DFT results

[PBE0-D3(BJ) on r²SCAN+rVV10 geometries] a-Na2Si2O5, one Ar atom, at one cell's bottleneck, in a ring of 2 Na, 5 Si and 7 O atoms, centred 1.3 Å from the nearest atom of the undisturbed glass, closest contact Ar to O 2.60 Å (remark: not checked against measurements; a learned potential made the glass; bonds of the glass change): overall permeation barrier along the optimal minimum-energy path (MEP) through the glass, referenced to the isolated gas species = 1.51 eV, diffusion activation energy ED (maximum along the most favourable pathway through the glass, measured from the most stable site) = 1.36 eV
[hybrid DFT (HSE06)] wurtzite zinc monoxide (P6_3mc, No. 186), Cu_Zn–Li_Zn, charge 0, spin 1, about Cs symmetry, nucleus: Zn with 4 O at 1.95 to 2.04 Å, 3.23 Å from the atom with the most spin, mean of 2 alike (remark: the isotropic part lacks core polarization): ⁶⁷Zn principal hyperfine coupling constant (smallest in magnitude) = -2.56 MHz, intermediate-magnitude principal value of the ⁶⁷Zn hyperfine tensor = -3.35 MHz, ⁶⁷Zn A-tensor principal value (largest by magnitude) = -4.39 MHz
[rev-vdW-DF2] α-cristobalite SiO2(101) with 4.9 single silanols per nm², band of the O-H stretch of weakly hydrogen-bonded OH bonded to Si (the higher in wavenumber of 2 such; 2 modes per cell) at the reacting site before the step O-H* + HfCp(NMe2)3 → O-Hf(C5H5)(NMe2)2* + HNMe2, 1.6 nm² cell (remark: not checked against measurements): IIR per cell (E ⊥ surface) = 5.0 km/mol
[rev-vdW-DF2] CH2CHCHC* → CHCHCHC* + H* on θ-CuAl2(101) (Al/Cu-terminated): transition-state C–H bond length for the bond being broken = 1.69 Å, imaginary frequency of the transition state (magnitude, rigid slab) = 982 cm-1, net Bader charge of the adsorbate at the transition state = -3.06 e, zero-point energy correction to the forward activation energy = -0.17 eV
[DFT (r2SCAN)] non-crystalline In-Ga oxide of metal composition In:Ga = 3:1, O atom (bonded to 4 In; 3.71 Å from the defect) at an O vacancy (charge 0; the missing O was bonded to 3 In and 1 Ga; nearest metals In at 1.5 Å, In at 2.4 Å, Ga at 2.5 Å, In at 2.6 Å and In at 2.8 Å) (remark: such values missed their lab check; a learned potential made the glass; it may ionize in a larger cell; includes a lasting rearrangement of the glass; the sign means little, as η is near 1): ¹⁷O quadrupolar coupling constant C_Q = 1.99 MHz, quadrupolar asymmetry parameter ηQ = 0.91
[DFT (r2SCAN)] structural model 2 of the Si(001)/SiO2 interface, Si dangling bond (backed by three Si, a model of the Pb1 centre) near the interface, 1.1 Å into the Si from interface 2, total charge +1, reaction: Si-H → H in one of that atom's back bonds (remark: one path at one site in one model; only H's modes are counted; the same calculation in HSE06 missed its lab check): zero-point energy of the transition state minus that of the reactant state, with hydrogen = -0.064 eV, ZPE(TS) − ZPE(initial state), D isotope = -0.045 eV, ΔE_ZPE,rev (H) = -0.047 eV, ZPE correction to the reverse activation energy (D) = -0.033 eV, ZPE correction to the reaction energy (H) = -0.017 eV, zero-point energy contribution to ΔE of reaction, with deuterium = -0.012 eV
[RPBE on r²SCAN geometries] NbSi2 (P6222), Ir migration by the vacancy mechanism, on Si's site, paired with a vacancy of Si (remark: the same calculation in r2SCAN missed its lab check): activation energy of diffusion at a fixed vacancy concentration = 0.38 eV
[r²SCAN+rVV10] GaN(0001), with three F for every four top Ga atoms, etch step *GaF + *N + HF(g) + H2O(g) → *GaF-F + *N-H + H2O(g), where F is shared with Ga (HF splitting its H-F bond over GaF and N, with H2O as the proton's relay), at a site where one N atom starts bonded to Ga at 1.95, Ga at 1.97, Ga at 1.98, Ga at 1.99 Å, 1.05 nm² cell (remark: not checked against measurements; other bonds change too; the polar slab has an unscreened field): coadsorption energy of the two molecules before reaction (negative = bound) = -3.34 eV
[DD-PBE0 on HSE06 geometries] monoclinic zirconium(IV) oxide, F_O–Ge_Zr, charge 0, spin 1/2, on the O site with 3 Zr at a mean 2.09 Å, about C1 symmetry, nucleus: Zr with 7 O at 2.06 to 2.28 Å, 3.74 Å from the atom with the most spin (remark: this charge is never the stable one): e²qQ/h (⁹¹Zr) = -20.9 MHz, Voronoi spin population of the atom = 0.004 electrons
[LDA on r²SCAN+rVV10 geometries] (001)-oriented polar orthorhombic ZrO2 (space group Pca2_1) between short-circuited (110)-oriented molybdenum electrodes, 8 cation planes thick, bcc Mo strained to fit the film, abrupt single-domain model, polarization counted from cubic fluorite, with 1/2 O added and 1/2 H added for each outermost cation at its top interface, polarized toward the top interface (remark: the same calculation in HSE06 missed its lab check): electron Schottky barrier height with polarization pointing away from the interface = 1.14 eV, n-type SBH (polarization into the interface) = 1.08 eV, hole Schottky barrier height with polarization pointing away from the interface = 2.67 eV, hole barrier Φh at the interface with positive bound polarization charge = 2.73 eV
[ωB97X-D3(BJ)] SnH2Cl2 + BH3 → SnH3Cl + BH2Cl TS (ligand exchange, gas phase), along the singlet reaction coordinate: length of the forming B–Cl bond = 2.01 Å, BO_Mayer(B–Cl) of the forming bond = 0.68
[HISS] an O vacancy with added F near the interface of amorphous ZrO2 on amorphous Al2O3, 0.9 Å into the amorphous Al2O3 from interface 1 (remark: one site in one model; includes a wider rearrangement of the stack; not checked against measurements): fluorine binding energy (positive when bound, relative to the free atom) for a charge-conserving reaction at q = +1 = 7.29 eV, fluorine binding energy (positive when bound, relative to the free atom) for a charge-conserving reaction at q = 0 = 6.20 eV, dissociation energy for release of a free F atom, EF = E_CBM of a-ZrO2 = 6.20 eV
[DFT (r2SCAN)] IrO2 (P42/mnm), dissolved Rh, rich limits set by the pure elements or spontaneous vacancies, ignoring other compounds (remark: this method missed its lab check): equilibrium Ea for Ir-vacancy-assisted diffusion from the ground-state site, Ir-rich = 8.46 eV, equilibrium activation energy for diffusion by the Ir vacancy mechanism, relative to its most stable site (O-rich limit) = 5.61 eV
[hybrid DFT (HSE06)] SiO2 on polar-face GaN, Ga atom (bonded to 1 O at 1.79 Å and 2 N at 1.84 to 1.85 Å; bonded to the added O; 0.9 Å into the GaN from the interface at the Ga face (0001) of GaN) at a Ga dangling bond (backed by three N) with added O (charge +1; 0.3 Å into the GaN from the interface at the Ga face (0001) of GaN) in a stack (remark: one small model of the interface): ground-state intrinsic atomic orbital (IAO) charge on the gallium atom = 1.03 e
[RPBE//rev-vdW-DF2] the reaction Mo(acac)3* → Mo(acac)2* + acac* on Mo(110) precovered with 11.4 Si per nm², 1.75 nm² cell, acac: acetylacetonate (remark: the barrier may be far too high, as the path may not begin at the reactant's lowest pose; the path may rise further; only an estimate, as no saddle converged): saddle-point energy with respect to the gaseous reactant = 1.89 eV
[ωB97X-D3(BJ)] transition state of the gas-phase protolysis Ru(C2H5)Cp(CO)2 + H2O2 → Ru(OOH)Cp(CO)2 + C2H6, reaction step 1 of 2 on the singlet potential energy surface: r_H–C (bond formed during the reaction) = 1.32 Å, hydrogen-carbon bond order from Mayer analysis for the bond that the reaction forms = 0.47
[LC-ωPBE-D3(BJ)/SMD//B3LYP-D4] aqueous cleavage of the Si-O bond of SiF-O at a corner of the cage Si4O6, whose other corners bear H (a cluster model of SiO2) by water (helped by H3PO4), 1 M etchant, 3 more waters treated explicitly, associative channel (remark: this method missed its lab check): product-complex free energy at 25 °C, referenced to the free reactants = -65.9 kJ mol⁻¹
[DFT (r2SCAN)] O vacancy near the interface of SiO2 on strain-relaxed Si0.75Ge0.25(001), interface 1, depth 0.0 Å into a-SiO2, 2 silicon neighbors (remark: one site in one model; shallow levels aren't counted): sole stable charge state within the Si0.75Ge0.25 band gap = 0.00 e
[HSE06//r²SCAN+rVV10] H-capped 4H-SiC(0001) with 6.1 H per nm² swapped for Cl (one H on every top Si before exchange), 0.98 nm^2 surface supercell (remark: on the hexagonally stacked one of this polytype's two terraces; r2SCAN+rVV10 missed its lab check on level shifts): change in the vacuum level from the unmodified surface, with potentials aligned deep in the slab = 0.71 eV
[DFT (PBEsol)] platinum dialuminide (Fm-3m, No. 225), CaF2-type, under pure shear stress on (111) along [1-10] (remark: past the first instability in r2SCAN): true stress in shear at 10.5% strain = 2.91 GPa, true stress in shear at 11.3% strain = 2.96 GPa, true stress in shear at 12.2% strain = 2.90 GPa, true stress in shear at 14% strain = 2.50 GPa
[r²SCAN-D4/SMD//B3LYP-D4 with 12 explicit outer waters] formation of [Fe(C9H6NO)(H2O)4]²⁺ and 2 H2O from [Fe(H2O)6]³⁺ and C9H6NO⁻ in aqueous solution, ligand, in any protonation state: 8-hydroxyquinolinate (remark: the same calculation in ωB97M-V/SMD missed its lab check; the method's mean absolute error on like measurements is 2.9 log units; a ligand is largely a radical, so the oxidation state is only formal): log₁₀ K_bind (25 °C) = 13.5
[PBEsol on HSE06 geometries] ZB indium monophosphide, In_P center, charge 0, spin 1, about C3v symmetry, nucleus: In with 4 P at 2.54 to 2.56 Å, 6.56 Å from the atom with the most spin, mean of 3 alike (remark: the isotropic part lacks core polarization): ¹¹⁵In isotropic hyperfine constant = 18.6 MHz, anisotropic ¹¹⁵In hyperfine interaction constant b (A∥ = a + 2b) = 2.21 MHz
[rev-vdW-DF2] reaction Ni(Me-amd)2* → Ni(CH3NC(CH3)NCH2)(Me-amd)* + H* on Ni/Si-terminated NiSi(111) precovered with 7.8 Ni per nm², 1.54 nm² cell, Me-amd: N,N'-dimethylacetamidinate (remark: this method missed its lab check on clean surfaces' barriers; the surface itself rearranges): barrier height from the adsorbed reactant to the transition state = 0.74 eV, saddle-point energy with respect to the gaseous reactant = -4.01 eV, transition-state destabilization relative to the clean surface, both energies referenced to the gas (positive = less stable) = -0.54 eV
[LC-ωPBE-D3(BJ)/SMD//B3LYP-D4] the aqueous cleavage of the Si-O bond of Si(OSiH3)(OH)2-OSiH3 (a cluster model of SiO2) by HF2⁻, 4 further explicit waters, etchant at 1 mol/L, associative path (remark: this method missed its lab check; the change with temperature is unreliable): per-bond log10 TST rate (rate in s⁻¹) for 1 M etchant at T = 80 °C = 3.3